CSi2W2Y [P4/mmm, #123] was studied in optB88-vdW, where its density of states within about 0.2 eV of the Fermi energy equals 0.425 states/eV per atom.